First-principles data

Task: estimate the r²SCAN result for Cs2Li14Pb3O14 [No. 71] (remark: without LO-TO splitting).
Answer: highest zone-center phonon frequency 664 cm-1

Q: What does r²SCAN + SOC give for Ag2GeS3 [No. 9] (remark: The undoped crystal's own electrons and holes change the coefficient by 10 μV/K or more up to 10¹⁹ per cm³ at 900 K, and the second set's often at heavier doping and lower temperature too. Those values, of which some even have their sign reversed, hang on the gap, and on giving electrons and holes the same relaxation time. r2SCAN usually makes a gap too narrow. HSE06 gives these bands a gap of 1.54 eV)?
A: The undoped Seebeck coefficient (600 K) is -583 μV/K and the undoped Seebeck coefficient (900 K) is -397 μV/K.

Task: estimate the HSE06 + SOC result for holes in the valence band of Ba2BiInO6 [No. 225].
Answer: Seebeck coefficient at 600 K (doping 1e+18 per cm³) 769 μV/K, Seebeck coefficient at 600 K (doping 1e+19 per cm³) 572 μV/K, Seebeck coefficient at 600 K (doping 1e+20 per cm³) 376 μV/K and Seebeck coefficient at 600 K (doping 1e+21 per cm³) 194 μV/K

Q: What does r²SCAN give for beta-Li2SO4 [P21/c]?
A: The isochoric specific heat at 298 K is 1.01 J/(g K).

Q: What does r²SCAN give for K7Ta(SO4)6 [No. 148]?
A: The highest polar longitudinal frequency is 1266 cm-1.

Task: estimate the HSE06 + SOC result for free carriers (electrons) in YSeS [No. 71].
Answer: highest power factor over relaxation time (300 K) 44 ×10¹⁰ W/(m K² s), highest power factor over relaxation time (600 K) 91 ×10¹⁰ W/(m K² s) and highest power factor over relaxation time (900 K) 120 ×10¹⁰ W/(m K² s)

Q: What does r²SCAN+U give for MnCrVO4 [Imma]?
A: The nearest neighbours (Cr–O) is 2.00 Å, the nearest neighbours (V–O) is 2.02 Å and the nearest neighbours (Mn–O) is 2.03 Å.

Task: estimate the r²SCAN result for Gd3InO6 [No. 36].
Answer: rms displacement along one axis at 0 K (Gd) 0.031 Å, rms displacement along one axis at 0 K (In) 0.036 Å and rms displacement along one axis at 0 K (O) 0.056 Å

Task: estimate the r²SCAN result for YHfSbO6 [P-31c] (at 600 K).
Answer: lattice thermal conductivity 4.2 W/(m K), isotopically pure lattice thermal conductivity 4.2 W/(m K), lattice thermal conductivity in 100 nm grains 3.1 W/(m K), lattice thermal diffusivity 1.4 mm²/s, isochoric heat capacity 2.90 MJ/(m³ K) and heat capacity weighted anharmonic linewidth percent of frequency 2.7

Q: What does r²SCAN give for Ag2MgSiS4 [No. 121]?
A: The mean longitudinal polar phonon is 43 meV.

Q: What does r²SCAN + SOC give for LiCa2C3H [No. 127]?
A: The undoped conductivity over relaxation time (a, 900 K) is 0.00060 ×10¹⁸ per Ω m s and the undoped conductivity over relaxation time (c, 900 K) is 0.00024 ×10¹⁸ per Ω m s.

Task: estimate the r²SCAN result for K3TmV2O8 [P-3m1].
Answer: static dielectric constant 13.7

Task: estimate the r²SCAN + SOC result for free carriers (electrons) in orthorhombic dicalcium germanide (remark: The undoped crystal's own electrons and holes change the coefficient by 10 μV/K or more up to 10¹⁸ per cm³ at 600 K and up to 10¹⁹ at 900 K, and the second set's often at heavier doping and lower temperature too. Those values hang on the gap, and on giving electrons and holes the same relaxation time. r2SCAN usually makes a gap too narrow. HSE06 gives these bands a gap of 0.74 eV).
Answer: highest power factor over relaxation time (300 K) 8.3 ×10¹⁰ W/(m K² s), highest power factor over relaxation time (600 K) 26 ×10¹⁰ W/(m K² s) and highest power factor over relaxation time (900 K) 46 ×10¹⁰ W/(m K² s)

Q: What does r²SCAN give for lithium gadolinium tetraphosphate (LiGdP4O12) [No. 15] (T = 300 K)?
A: The lattice thermal conductivity is 2.9 W/(m K), the isotopically pure lattice thermal conductivity is 2.9 W/(m K), the lattice thermal conductivity in 100 nm grains is 2.2 W/(m K), the lattice thermal diffusivity is 1.4 mm²/s, the isochoric heat capacity is 2.09 MJ/(m³ K) and the heat capacity weighted anharmonic linewidth percent of frequency is 1.8.

Task: estimate the r²SCAN + SOC result for free carriers (electrons) in Sr4Zn3F14 [No. 189].
Answer: Seebeck coefficient at 600 K (doping 1e+18 per cm³) -513 μV/K, Seebeck coefficient at 600 K (doping 1e+19 per cm³) -316 μV/K and Seebeck coefficient at 600 K (doping 1e+20 per cm³) -138 μV/K

Task: estimate the r²SCAN result for K5Pr4Si4O16F [No. 82] (T = 300 K).
Answer: frequency below which heat is carried (50%) 53 cm-1 and frequency below which heat is carried (90%) 126 cm-1

Q: What does r²SCAN give for TmBi2O4Cl [No. 123]?
A: The vibrational free energy (50 K) is 48 meV/atom, the vibrational free energy (100 K) is 45 meV/atom, the vibrational free energy (200 K) is 30 meV/atom, the vibrational free energy (298 K) is 6 meV/atom, the vibrational free energy (600 K) is -106 meV/atom and the vibrational free energy (1000 K) is -313 meV/atom.

Q: What does r²SCAN+U give for Ba2Mn2O5 [No. 55]?
A: The highest phonon frequency is 658 cm-1, the highest longitudinal phonon frequency at gamma is 656 cm-1, the mean phonon frequency is 291 cm-1, the Debye temperature of the mean phonon frequency is 558 K, the widest phonon gap is 16 cm-1 and the zero point energy is 54.1 meV/atom.

Task: estimate the r²SCAN+rVV10 result for RbLuS2 [R-3m] (at 600 K).
Answer: cubic forces at classical thermal displacements percent of harmonic 28, four phonon percent of heat carrying phonons scattering 20 and tunnelling percent of conductivity 4

Task: estimate the HSE06 + SOC result for free carriers (electrons) in LaAgZnAs2 [No. 156].
Answer: Seebeck coefficient at 900 K (doping 1e+18 per cm³) -253 μV/K, Seebeck coefficient at 900 K (doping 1e+19 per cm³) -482 μV/K, Seebeck coefficient at 900 K (doping 1e+20 per cm³) -304 μV/K and Seebeck coefficient at 900 K (doping 1e+21 per cm³) -148 μV/K

Task: estimate the r²SCAN+U result for La2CoCrO6 [P21/c] (at 600 K).
Answer: cubic forces at classical thermal displacements percent of harmonic 21, four phonon percent of heat carrying phonons scattering 14 and tunnelling percent of conductivity 23

Task: estimate the r²SCAN result for PdTiO4 [Cmmm] (at 600 K).
Answer: median speed (heat carriers along the worst direction) 2.7 km/s and median lifetime (heat carriers along the worst direction) 2.0 ps

Task: estimate the HSE06 + SOC result for holes in the valence band of Ag3P11 [No. 8].
Answer: highest power factor over relaxation time (300 K) 2.7 ×10¹⁰ W/(m K² s), highest power factor over relaxation time (600 K) 7.1 ×10¹⁰ W/(m K² s) and highest power factor over relaxation time (900 K) 13 ×10¹⁰ W/(m K² s)

Q: What does r²SCAN+rVV10 give for RbAuCl4 [C2/c]?
A: The isochoric specific heat at 298 K is 0.331 J/(g K).

Q: What does r²SCAN + SOC give for holes in the valence band of α-copper gallium oxide (remark: The undoped crystal's own electrons and holes change the coefficient by 10 μV/K or more up to 10¹⁸ per cm³ at 900 K, and the second set's often at heavier doping and lower temperature too. Those values hang on the gap, and on giving electrons and holes the same relaxation time. r2SCAN usually makes a gap too narrow. HSE06 gives these bands a gap of 2.43 eV)?
A: The highest power factor over relaxation time (300 K) is 58 ×10¹⁰ W/(m K² s), the highest power factor over relaxation time (600 K) is 88 ×10¹⁰ W/(m K² s) and the highest power factor over relaxation time (900 K) is 100 ×10¹⁰ W/(m K² s).

Q: What does r²SCAN+rVV10 give for CsPSeS2 [No. 71]?
A: The vibrational free energy (50 K) is 37 meV/atom, the vibrational free energy (100 K) is 30 meV/atom, the vibrational free energy (200 K) is 7 meV/atom, the vibrational free energy (298 K) is -26 meV/atom, the vibrational free energy (600 K) is -169 meV/atom and the vibrational free energy (1000 K) is -417 meV/atom.

Q: What does r²SCAN give for hcp Ru [P63/mmc]?
A: The mean linear thermal expansion (100 K) is 3.4 ppm/K, the mean linear thermal expansion (200 K) is 5.6 ppm/K, the mean linear thermal expansion (300 K) is 6.2 ppm/K, the mean linear thermal expansion (400 K) is 6.4 ppm/K, the mean linear thermal expansion (500 K) is 6.6 ppm/K and the mean linear thermal expansion (700 K) is 6.7 ppm/K.
As measured, it has a linear thermal expansion coefficient of 6.7 10⁻⁶/K (polycrystal, 273 to 373 K).

Task: estimate the r²SCAN result for rubidium selenate (Rb2SeO4) [No. 62].
Answer: vibrational free energy (50 K) 55 meV/atom, vibrational free energy (100 K) 50 meV/atom, vibrational free energy (200 K) 30 meV/atom, vibrational free energy (298 K) 2 meV/atom, vibrational free energy (600 K) -123 meV/atom and vibrational free energy (1000 K) -344 meV/atom

Task: estimate the r²SCAN + SOC result for holes in MgCN2 [R-3m].
Answer: Seebeck coefficient at 900 K (doping 1e+18 per cm³) 792 μV/K, Seebeck coefficient at 900 K (doping 1e+19 per cm³) 594 μV/K, Seebeck coefficient at 900 K (doping 1e+20 per cm³) 397 μV/K and Seebeck coefficient at 900 K (doping 1e+21 per cm³) 208 μV/K

Task: estimate the r²SCAN result for YGe2 [No. 65] (T = 300 K) (remark: metallic, and in good metals electrons carry most of the heat; the lattice part leaves out scattering by electrons, so may be too high).
Answer: electronic thermal conductivity by Wiedemann Franz at 300 K 13 W/(m K), lattice thermal conductivity 1.5 W/(m K), isotopically pure lattice thermal conductivity 1.5 W/(m K), lattice thermal conductivity in 100 nm grains 1.3 W/(m K), lattice thermal diffusivity 0.80 mm²/s, isochoric heat capacity 1.86 MJ/(m³ K) and heat capacity weighted anharmonic linewidth percent of frequency 4.5

Task: estimate the r²SCAN result for Na5NiO2S [No. 123].
Answer: percent change of axes for 1 percent of volume (a) 0.40 and percent change of axes for 1 percent of volume (c) 0.20

Task: estimate the r²SCAN result for C15 HfZn2 [Fd-3m].
Answer: strongest Raman line 116 cm-1